Simulation summary

Q: What does r2SCAN give for an In atom (neighbours O at 2.11, 2.12, 2.22, 2.24 and 2.29 Å; nearest metal Zn at 3.00 Å; 4.64 Å from the defect) at an O vacancy (charge +1; the missing O was bonded to 1 In, 1 Ga and 2 Zn; nearest metals Ga at 1.9 Å, Zn at 2.0 Å, Zn at 2.3 Å, In at 2.5 Å and Zn at 3.0 Å) in non-crystalline InGaZnO₄ formed by cooling at 3 kelvin per picosecond (remark: a learned potential made the glass; this form is never the stable one in HSE06)?
A: The atomic s spin population ρs in the PAW sphere is 0.006 electrons, the p-electron spin moment of the atom within its PAW sphere is 0.004 electrons and the d contribution to the atomic spin moment inside the PAW sphere is 0.001 electrons.

Q: What does LAK on r2SCAN geometries give for a Ga atom (neighbours O at 1.82, 1.86 and 1.95 Å; nearest metal Ga at 2.79 Å; 1.83 Å from the defect) with the most spin in its sphere at an O vacancy (charge +1; the missing O was bonded to 3 Ga; nearest metals Ga at 1.8 Å, Ga at 2.2 Å, Ga at 2.2 Å, Ga at 2.7 Å and Ga at 3.4 Å) in non-crystalline In-Ga oxide of metal composition In:Ga = 1:5 (remark: a learned potential made the glass; this form is never the stable one in HSE06)?
A: The atomic s spin population ρs in the PAW sphere is 0.165 electrons, the p-electron spin moment of the atom within its PAW sphere is 0.118 electrons and the d contribution to the atomic spin moment inside the PAW sphere is -0.001 electrons.

Task: estimate the HSE06 on r2SCAN geometries result for a Zn atom (neighbours O at 1.90, 1.95 and 2.09 Å; nearest metal Zn at 2.82 Å; 1.38 Å from the defect) at an O vacancy holding one H (charge 0; as H on metal; the missing O was bonded to 1 Ga and 3 Zn; nearest metals Zn at 1.4 Å, Ga at 1.8 Å, Ga at 3.2 Å, Zn at 3.4 Å and Ga at 3.6 Å) in amorphous In-Ga-Zn oxide (In:Ga:Zn = 1:3:2) (remark: a learned potential made the glass; this form is never the stable one in HSE06).
Answer: atomic s spin population ρs in the PAW sphere 0.034 electrons, p-electron spin moment of the atom within its PAW sphere 0.036 electrons and d contribution to the atomic spin moment inside the PAW sphere 0.007 electrons

Q: What does HSE06 on r2SCAN geometries give for a Ga atom (neighbours O at 1.82, 1.83, 1.90 and 1.93 Å; nearest metal Ga at 3.01 Å; 3.19 Å from the defect) at interstitial H (charge 0; as H on metal; nearest metals Zn at 1.7 Å, Zn at 2.8 Å, Ga at 3.2 Å, Ga at 3.3 Å and Ga at 3.4 Å) in non-crystalline Ga-Zn oxide of metal composition Ga:Zn = 2:1 (remark: a learned potential made the glass; this form is never the stable one in HSE06)?
A: The atomic s spin population ρs in the PAW sphere is 0.000 electrons, the p-electron spin moment of the atom within its PAW sphere is -0.001 electrons and the d contribution to the atomic spin moment inside the PAW sphere is 0.000 electrons.